C16 Zr2Ni, +0.75% uniaxial strain along [110] | v2-sregTM | calculated bandgap energy 0.00 eV; vs measured: unstrained Zr2Ni (I4/mcm): band gap = 0 eV (a metal, no gap)